- Ni2InSn [P-6m2]: r²SCAN+rVV10 (remark: doubtful) enthalpy of mixing ΔH_mix from the P63/mmc end members NiSn and NiIn -5.554 meV per atom